bilayer of H-MoSTe (Te-Mo-S from the bottom) on H-MoSTe (S-Mo-Te from the bottom) midway between AbA BaB and AbA CbC stacking, sites lettered from the bottom, anions in capitals / optB86b-vdW (remark: not checked against measurements; sensitive to the choice of valence shells) / ΔE relative to AbA BaB stacking 40.25 meV per unit cell / interlayer gap Δz between the interfacial atomic planes 3.747 Å
a bilayer of H-WSTe (S-W-Te from the bottom) on H-WSTe (Te-W-S from the bottom) with its upper layer shifted 5/6 of the cell's long diagonal from AbA AcA stacking, sites lettered from the bottom, anions in capitals, AbA BaB is at 1/3 / r2SCAN+rVV10 (remark: not checked against measurements) / ΔE relative to AbA BaB stacking 47.15 meV per unit cell / interlayer gap Δz between the interfacial atomic planes 3.402 Å